DFT results

optB88-vdW gives V_O (q = 0) (site 1 of 6) in triclinic Sr₄Hf₃TiO₁₂ [P1̄] (40-atom supercell, elemental reference states) (remark: doubtful: it includes the strain energy of another functional's geometry) a ΔE_f of 7.15 eV.
SevenNet-l3i5 (machine-learned potential) gives V_Sn (q = 0) in monoclinic PbSn₂S₂Se [P2₁] (24-atom supercell, elemental reference states) (remark: doubtful: the cell, or its vacuum, may be too small for this result) a ΔE_f of 0.80 eV.
PET-MAD-S 1.6 (machine-learned potential) predicts that Irᵢ (q = 0) in trigonal Y₃IrPdAgIn₃ [P3] (27-atom supercell, elemental reference states) has a ΔE_f of 1.45 eV.
DFT-LDA gives Co_Pt (q = 0) (site 4 of 4) in monoclinic CoPt₄Ni₃Si₈ [Pm] (32-atom supercell, elemental reference states) (remark: doubtful: it includes the strain energy of another functional's geometry) a ΔE_f of 0.29 eV.
DFT-LDA gives V_Ba (q = 0) in tetragonal BaMg₂AgGa [I4mm] (25-atom supercell, elemental reference states) (remark: doubtful: it includes the strain energy of another functional's geometry) a ΔE_f of 3.03 eV.
r2SCAN+rVV10 gives V_Zn (q = 0) in hexagonal CsZnAs [P6̄m2] (36-atom supercell, elemental reference states) a ΔE_f of 2.22 eV.
HSE06 hybrid DFT gives v_Zr (q = 0) in hexagonal Zr₂V₃Ir [P6₃/mmc] (36-atom supercell, elemental reference states) (remark: doubtful: it includes the strain energy of another functional's geometry) a ΔE_f of 5.52 eV.
PET-OMAD-S (machine-learned potential) gives V_C (q = 0) (site 1 of 2) in monoclinic Lu₄B₃C₄ [P2/m] (44-atom supercell, elemental reference states) a ΔE_f of 0.84 eV.
PBEsol+D3(BJ) gives V_Sn (q = 0) (site 4 of 7) in rhombohedral SnGe [R3m] (42-atom host supercell, Sn-rich regime) (remark: doubtful: it includes the strain energy of another functional's geometry) a ΔE_f of 1.15 eV.
r2SCAN+D4 gives V_P (q = 0) (site 2 of 3) in orthorhombic Ga₅AlP₃Sb₃ [Pmm2] (24-atom supercell, elemental reference states) (remark: doubtful: it includes the strain energy of another functional's geometry) a ΔE_f of 3.49 eV.
DFT-LDA gives a neutral Ge interstitial in Sn7Ge4Si [P3m1] (36-atom cell, from the pure elements) (remark: doubtful: it includes the strain energy of another functional's geometry) a ΔE_f of 1.62 eV.
r2SCAN meta-GGA predicts that Br_Cl (q = 0) in tetragonal SrClBr [P4/nmm] (24-atom supercell, elemental reference states) has a ΔE_f of 0.51 eV.
GGA-PBEsol gives Al_Zr (q = 0) in tetragonal Zr₂Pd₉Al [P4/mmm] (24-atom supercell, elemental reference states) a ΔE_f of 1.15 eV.
vdW-DF3-opt2 gives a neutral Zr-on-Hf antisite (next to 5 Hf, 4 Pd and 4 Zr) in Hf3ZrPd2 [P4mm] (24-atom cell, from the pure elements) a ΔE_f of 0.06 eV.
AM05 predicts that Sn_Si (q = 0) (next to 2 Ge, 1 Si and 1 Sn) in triclinic Sn₅Ge₃Si₆ [P1] (28-atom supercell, elemental reference states) (remark: doubtful: it includes the strain energy of another functional's geometry) has a ΔE_f of -0.01 eV.
PET-OMat-S (machine-learned potential) gives Cu_Ir (q = 0) in cubic HfIrCu₄ [F4̄3m] (24-atom supercell, elemental reference states) a ΔE_f of 0.89 eV.
MACE-MPA-0 (machine-learned potential) predicts that a neutral Zn vacancy (site 1 of 3) in Ca6Zn5Ga [Cmmm] (36-atom cell, from the pure elements) has a ΔE_f of 0.68 eV.
vdW-DF-cx gives a neutral Al-on-W antisite in Ti2WAl [P4/mmm] (32-atom cell, from the pure elements) (remark: doubtful: it includes the strain energy of another functional's geometry) a ΔE_f of -0.55 eV.
HSE06 hybrid DFT predicts that a neutral K vacancy (7-fold site) in K2CuBr3 [Pnma] (48-atom cell, from the pure elements) (remark: doubtful: it includes the strain energy of another functional's geometry) has a ΔE_f of 4.15 eV.
HSE06 hybrid DFT gives a neutral Cs vacancy (15-fold site) in Cs2SbSnH [P-1] (30-atom cell, from the pure elements) (remark: doubtful: it includes the strain energy of another functional's geometry) a ΔE_f of 1.81 eV.
PBEsol+D3(BJ) gives a neutral Mg vacancy (12-fold site) in Ba2Mg17 [R-3m] (38-atom cell, Ba-rich) (remark: doubtful: it includes the strain energy of another functional's geometry) a ΔE_f of 1.23 eV.
SevenNet-l3i5+D3(BJ) (machine-learned potential) gives V_P (q = 0) (site 1 of 2) in tetragonal In₄P₃As [P4̄m2] (32-atom supercell, elemental reference states) a ΔE_f of 2.08 eV.
HSE06 hybrid DFT gives Rh_Co (q = 0) in tetragonal Rh₂CoAl₄ [P4/mmm] (28-atom supercell, elemental reference states) (remark: doubtful: it includes the strain energy of another functional's geometry) a ΔE_f of -1.86 eV.
HSE06 hybrid DFT predicts that Sn_Ti (q = 0) in tetragonal TiRh₂Sn [I4/mmm] (32-atom supercell, elemental reference states) (remark: doubtful: it includes the strain energy of another functional's geometry) has a ΔE_f of 2.43 eV.